Simulation summary

| crystal | symmetry | system | theory | calculated smallest direct gap [eV] |
|---|---|---|---|---|
| Sc4C2SSe | P-6m2, hexagonal | (11-20) facet, slab thickness = 3.4 Å | GGA-PBEsol | 1.335 |
| MgPb2I6 | C2/m, monoclinic | free-standing 2D crystal, 3 ML | HISS+SOC | 2.811 |
| Ba2GeNAs | P21/m | (010) surface, 8.4 Å film | HSE | 0.905 |
| YAl3O6 | C2/c, monoclinic | (001) facet, slab thickness = 10.2 Å | HSE12s | 5.578 |